First-principles data

According to HSE06@PBE, trigonal In<sub>4</sub>Se<sub>3</sub>S (space group P3m1) (-0.5% [1-100] uniaxial strain) has a calculated smallest direct gap of 1.059 eV.